First-principles data

WO(PO4) (C2/c, monoclinic); r2SCAN+U; mean Bader basin volume (W): 9.7 Å³; mean Bader basin volume (P): 2.7 Å³; mean Bader basin volume (O): 14.7 Å³